DFT results

HSE06@PBE run on orthorhombic MgZn₂O₃(010) in Imm2, 19.4 Å film finished: electron affinity χ = 4.28 eV